Computed values

We ran DFT (PBEsol) on randomly placed Ir atoms on Al sites in Al (Fm-3m, no. 225) (12.0 defects per 100 lattice sites) and found that its closest Ir···Ir contact is 2.85 Å, its d_min(Ir–Al) is 2.51 Å and its closest Al···Al contact is 2.57 Å.
When the reaction Hf(MeCp)(NH2)* → Hf(MeCp)* + NH2* on Hf/N-terminated HfN(100) is calculated with harmonic transition-state theory on optB88-vdW//rev-vdW-DF2 (remark: the same calculation in rev-vdW-DF2 missed its lab check on barriers), the lg(k_fwd/s⁻¹) at 200 °C is -2.2, the lg(k_fwd/s⁻¹) at 300 °C is 0.4, the lg(k_fwd/s⁻¹) at 400 °C is 2.3 and the 300 °C reverse rate constant per site at unit coverages, log10(k/s⁻¹) is 10.7.
When Zn+Sn co-substituted GaN in the zinc blende structure (cation site fractions: Zn 12.5%, Sn 12.5%) (cell and ions relaxed to zero stress, single Ga36Zn6Sn6N48 SQS cell) is calculated with r2SCAN+rVV10, the effective coordination number of Ga is 4.0, the mean bond length at Ga sites is 1.949 Å, the effective coordination number of Sn is 4.0, the mean bond length at Sn sites is 2.053 Å, the effective coordination number of Zn is 4.0 and the mean bond length at Zn sites is 2.023 Å.
When the etch step (*Ge)GeH2F + HCl(g) → *GeH + GeH2ClF(g) (HCl breaking the last Ge-Ge back bond) on Ge(111), with one H on each top Ge atom (1.25 nm² cell) is calculated with transition-state theory on HSE06-D3(BJ)//r2SCAN+rVV10 (remark: r2SCAN+rVV10 missed its lab check on barriers), the log₁₀[r(1 Torr, 25 °C)/s⁻¹] for reaction from the gas phase (r per free site) is -16.9, the log₁₀[r(1 Torr, 250 °C)/s⁻¹] for reaction from the gas phase (r per free site) is -8.5, the log₁₀[r(1 Torr, 600 °C)/s⁻¹] for reaction from the gas phase (r per free site) is -3.9, the log10 of the rate constant in s⁻¹ for passage from the adsorbed state through the TS at 25 °C is -12.8, the log10 of the rate constant in s⁻¹ for passage from the adsorbed state through the TS at 250 °C is -2.2 and the log10 of the rate constant in s⁻¹ for passage from the adsorbed state through the TS at 600 °C is 3.4.
We ran optB88-vdW//rev-vdW-DF2 on the reaction SiH3N(CH3)2* → N(CH3)2* + SiH3* on Si-terminated MnP-type RhSi(011) (axes b < a < c) precovered with 3.8 N(CH3)2 per nm² (1.58 nm² surface supercell) (remark: the same calculation in rev-vdW-DF2 missed its lab check on clean surfaces' barriers; the layer rearranges into a higher form than its reference, and a lower one may exist; only an estimate, as no saddle converged; it binds differently on the clean surface) and found that its difference in gas-referenced transition-state energy between the covered and clean surfaces (covered − clean) is 0.92 eV.
When K on Al's site in Al8SbAs7 (F-43m) (an ordered alloy, on the 16e site with 4 As neighbours at a mean 2.48 Å) is calculated with r2SCAN meta-GGA, the shortest K–As bond length, q = 0 is 2.92 Å, the displacement of K from the lattice site in charge state 0 is 0.75 Å, the shortest K–As bond length, q = -1 is 2.82 Å, the displacement of K from the lattice site in charge state -1 is 0.61 Å, the shortest K–As bond length, q = -2 is 2.94 Å and the displacement of K from the lattice site in charge state -2 is 0.73 Å.
When an In atom (neighbours O at 2.08, 2.13, 2.17, 2.19, 2.42 and 2.44 Å; nearest metal In at 3.27 Å; 2.18 Å from the defect) at an O vacancy (charge +2; the missing O was bonded to 4 In; nearest metals In at 2.1 Å, In at 2.2 Å, In at 2.4 Å, In at 2.6 Å and In at 3.5 Å) in amorphous In-Ga oxide (In:Ga = 3:1) is calculated with LAK ΔSCF on r2SCAN geometries (remark: not checked against measurements; a learned potential made the glass; the structure isn't a minimum in HSE06; without the cell's charged background, about 0.2 eV higher per unit of positive charge), the In 3d XPS binding energy shift vs. the mean over In atoms in the defect-free film is 0.37 eV.
We ran r2SCAN+rVV10 on a substrate-free SnO2 film (tetragonal rutile, P42/mnm) with (110) orientation and 4 layers of cations (2×1 supercell, 4 HF adsorbed on each surface per 43 Å² cell) (remark: not checked against measurements) and found that its surface energy (mean of both faces, relative to the crystal and free HF at 0 K) is -0.67 J m-2, its E − E(bulk P42/mnm rutile + free HF) at 0 K is -223.7 meV per cation and its ΔE per adsorbed HF with respect to the clean film (negative when adsorption is favored) is -1.464 eV.
We ran RPBE on r2SCAN geometries on a Fe_Si center in TiSi (Pnma, no. 62) (rich limits from the elemental reference phases or the onset of spontaneous vacancy formation, neglecting secondary compound phases) (remark: not checked against measurements) and found that its heat of solution of bulk iron at the Ti-rich limit is -0.03 eV and its heat of solution of bulk iron at the Si-rich limit is 1.45 eV.
We ran HSE06-D3(BJ) on r2SCAN+rVV10 geometries on a bilayer of SnSSe (S-Sn-Se from the bottom) in AbC CbA stacking (stacking listed bottom to top, anions in uppercase) (remark: not checked against measurements; sensitive to the layer spacing, which this method didn't relax) and found that its energy referenced to the AbC AcB stacking order is 121.49 meV per unit cell.
When Ti(CH3)Cl3 + HI → Ti(CH3)Cl2I + HCl (gas-phase protonolysis) is calculated with PW6B95-D3(BJ)//ωB97X-D3(BJ) (remark: the same calculation in ωB97M-V missed its lab check on transition metals' reaction enthalpies), the enthalpy change from reactants to products at 298 K is 11.6 kJ/mol.
We ran DFT-LDA on wurtzite AlN doped with Hf (6.25% of cation sites), charge-compensated by cation vacancies (2.08% of cation sites) ((0001) film, -3% biaxial strain, Al44Hf3N48 SQS cell, homogeneous polarization switching via the h-BN-like structure) (remark: the same calculation in r2SCAN+rVV10 missed its lab check; real films switch at far lower fields) and found that its intrinsic switching field from the maximum slope of the energy path, forward is 43.0 MV/cm and its Ec,int from the path's maximum slope, backward direction is 43.0 MV/cm.
When H3PO4-facilitated water attack on cluster-modeled SiCN (Si(OH)3-N(CH3)2) with Si-N bond rupture in an aqueous medium (plus 3 explicit H2O, etchant conc. 1 M, proceeding associatively) is calculated with r2SCAN-D4/SMD//B3LYP-D4 (remark: this method missed its lab check; ωB97M-V's Si-N barriers are far below those from measured etch rates), the effective activation Gibbs energy at 25 °C (maximum rise above the lowest preceding minimum, reactants included) is 21.6 kJ/mol and the log10 of the per-bond transition state theory rate in s⁻¹ at 25 °C in 1 M etchant is 9.0.
We ran optB88-vdW//rev-vdW-DF2 on Mo(NH3)(PF3)3 adsorbed on Mo/N-terminated β-Mo2N(001) (remark: the same calculation in rev-vdW-DF2 missed its lab check; some starts fell apart, so it may be short-lived) and found that its formation energy with Mo(s), HF(g), PH3(g), NH3(g) and H2(g) as reference species is -8.63 eV.
When SiH4* → SiH3* + H* on Cl-precovered, Si-terminated NiSi2(111) (7.8 Cl/nm²) (1.15 nm² surface supercell) is calculated with RPBE//rev-vdW-DF2 (remark: not checked against measurements; the surface itself rearranges; the layer rearranges into a higher form than its reference, and a lower one may exist), the surface reaction energy ΔE, each adsorbate in its own cell is 1.97 eV.
We ran r2SCAN+rVV10 on a surface O atom (bonded to H and Zn, and to O of the adsorbate; donating an H bond to O; 0.5 Å above the adsorbate-free surface's top heavy atom) beside adsorbed atomic O on ZnO(0001) (wurtzite, hydroxylated, 5.6 bridging OH/nm²) (adsorbate coverage of 0.92 per nm²) (remark: the slab has an unscreened polarization field; a bond of the surface opens) and found that its length of the O–H bond is 1.04 Å, its length of the O–Zn bond is 2.06 Å, its d(O_surf–O_ads) is 1.48 Å and its d(H···O) of the donated H-bond is 1.50 Å.
We ran r2SCAN+rVV10 on rev-vdW-DF2 geometries on an ordered monolayer of the amine C6H7N (R-NH2 → RNH2*, R = phenyl) on adsorbate-free Ru(10-10) surface (packing density 3.49 molecules/nm², 2 per supercell) (remark: this kind of calculation missed its lab check; such changes were mostly too negative; a ring has leant over, and binds through its carbons) and found that its ΔWF upon coating is -2.02 eV.
When a B atom (in B2H6; bonded to 3 H, and to O of the surface) of reacted B2H6 (rearranged) on hydroxylated hexagonal La2O3(0001), with 10.0 OH per nm² (coverage 0.83 per nm²) is calculated with r2SCAN on r2SCAN+rVV10 geometries (remark: one of several forms of this termination; the surface is metastable, as it has a lower form; other products may be lower), the ground-state QTAIM charge of B is 1.97 e.
We ran PBEsol on HSE06 geometries on the Nb_Zr–Cl_O center in m-ZrO2 (charge -1, spin 1/2, on the O site with 3 Zr at a mean 2.09 Å, about C1 symmetry, nucleus: Zr with 6 O at 2.03 to 2.26 Å and 1 Cl at 2.61 Å, 3.62 Å from the atom with the most spin) (remark: not checked against measurements; the sign means little, as η is near 1) and found that its ⁹¹Zr quadrupole coupling constant CQ is -35.9 MHz.
When a 0°-aligned CdCl2-on-SnSe2 heterobilayer in the AbC AbC registry (site order bottom to top, uppercase = anion, coherently strained layers) is calculated with rev-vdW-DF2 (remark: not checked against measurements; sensitive to the choice of valence shells), the interlayer distance between facing atomic planes is 3.066 Å.
We ran PBE0-D3(BJ)/SMD//B3LYP-D4 on Si-O bond breaking by H2PO4⁻ in the water-solvated Si(CH3)2(OH)-OSi(OH)3 cluster model of a low-permittivity organosilicate (plus 3 explicit H2O, etchant conc. 1 M, proceeding associatively) (remark: this method missed its lab check; in ωB97M-V/SMD it lies below a neighboring minimum, so is no barrier from that side) and found that its Gibbs free energy of the first transition state (Si-O bond formation and H transfer) relative to the separated reactants at 25 °C is 78.3 kJ/mol.
When breakdown of RhCl(PF3)2 already adsorbed on rhodium (211) into RhCl(PF3)* and PF3* is calculated with rev-vdW-DF2 (remark: this method missed its lab check; it probably has a faster way to split; no saddle, as the path falls straight to the products), the maximum energy along the proposed reaction path, relative to the gas-phase reactant is -4.03 eV.
When the gas-phase dissociation Ni(CO)2(CNMe) → Ni(CO)2 + CNMe (CNMe: methyl isocyanide) is calculated with CCSD(T)//ωB97X-D3(BJ) (remark: not checked against measurements; some of this molecule's thresholds have a large triples correction), the D_0 is 1.67 eV.
When a gain peak (mostly the umbrella of CH3 bonded to Si) in the infrared difference spectrum (after less before, reacting groups only, field normal to the surface, 20 cm-1 line width) of the step O-H* + HfCl4 → O-HfCl3* + HCl on (101) surface of low cristobalite (SiO2) carrying 2.4 Me3SiO and 2.4 OH groups per nm² (1.6 nm² supercell) is calculated with r2SCAN+rVV10 (remark: not checked against measurements; one of several forms of this termination; the product may have lower forms), the increase in IIR per cell, reported as one line of the same peak amplitude is 12 km/mol.
When a Ga atom (bonded to 5 O; 4.00 Å from the defect) at an O vacancy holding one H (charge -1; as H on metal; the missing O was bonded to 3 Ga; nearest metals Ga at 1.4 Å, Ga at 1.7 Å, Ga at 2.1 Å, Ga at 3.1 Å and Ga at 3.5 Å) in amorphous Ga2O3 is calculated with HSE06 on r2SCAN geometries (remark: such values missed their lab check; a learned potential made the glass; metals trap two of the electrons), the ⁷¹Ga NMR quadrupolar coupling parameter C_Q is 17.1 MHz.
When an O atom (bonded to 3 Ga at 1.85 to 1.94 Å) in amorphous In-Ga oxide (In:Ga = 1:2) (defect-free, quenched sample 6) is calculated with HSE06 on r2SCAN geometries (remark: such values missed their lab check; a learned potential made the glass), the ¹⁷O quadrupolar coupling constant C_Q is 4.48 MHz.
When PtAl2 (Fm-3m, no. 225) (fluorite structure, (001)[100] shear, other stress components relaxed) is calculated with r2SCAN meta-GGA (remark: past the first instability in r2SCAN), the ΔV/V0 at shear strain γ = 8.8% is -0.2 %.
We ran G0W0@ωB97X-D3(BJ)//ωB97X-D3(BJ) on gaseous C2F5I (name: pentafluoroiodoethane) (remark: not checked against measurements) and found that its ionization energy of occupied level 10, counted from the highest, degenerate levels grouped is 21.1 eV, its ionization energy of occupied level 11, counted from the highest, degenerate levels grouped is 21.3 eV, its ionization energy of occupied level 12, counted from the highest, degenerate levels grouped is 22.7 eV, its ionization energy of occupied level 13, counted from the highest, degenerate levels grouped is 23.6 eV, its ionization energy of occupied level 14, counted from the highest, degenerate levels grouped is 26.0 eV and its ionization energy of occupied level 15, counted from the highest, degenerate levels grouped is 38.9 eV.
When the gas-phase silylation Ti(N(CH3)2)2Cl2 + Si2H6 → Ti(N(CH3)2)(SiH3)Cl2 + SiH3N(CH3)2 is calculated with transition-state theory with Eckart tunneling on ωB97M-V//ωB97X-D3(BJ) (remark: not checked against measurements), the log10 of the ratio of reaction rate to collision rate at 100 °C in the high-pressure limit is -22.2, the log10 of the ratio of reaction rate to collision rate at 200 °C in the high-pressure limit is -19.0, the log10 of the ratio of reaction rate to collision rate at 300 °C in the high-pressure limit is -16.9 and the log10 of the ratio of reaction rate to collision rate at 400 °C in the high-pressure limit is -15.4.
We ran r2SCAN meta-GGA on an additional B atom in a-TiSi (in one cell, at the highest saddle of the easiest endless path, with nearby atoms Si 1.96, Ti 2.06, Ti 2.21, Ti 2.28, Ti 2.33 Å away) (remark: a learned potential made the glass; no mode is imaginary here, as the unstable one also moves the host) and found that its wavenumber of the lowest of three localised boron modes in a rigid host is 273 cm^-1, its partial-Hessian vibrational frequency (only the B atom displaced, middle of three modes) is 473 cm^-1 and its wavenumber of the highest of three localised boron modes in a rigid host is 740 cm^-1.
When the gas-phase ligand exchange between Nb(N(CH3)2)5 and BH3 yielding NbH(N(CH3)2)4 and BH2N(CH3)2 is calculated with ωB97X-D3(BJ), the entropy of the singlet transition state for step 2 of 2 relative to the separated reactants at 298 K and 1 bar is -153.1 J/(mol K) and the ΔE_ZPE (separated reactants → transition state of singlet step 2 of 2) is 15.1 kJ/mol.
We ran r2SCAN meta-GGA on the V_Ga–Si_Ga center in GaAs (charge 0, Cs symmetry, local vibrational mode: the 3rd highest of 3) (remark: the ground state's spin is unsure) and found that its harmonic frequency is 354 cm^-1, its harmonic vibrational frequency (64-site supercell, single k-point) is 354 cm^-1 and its harmonic frequency with the defect's ²⁸Si replaced by ³⁰Si is 344 cm^-1.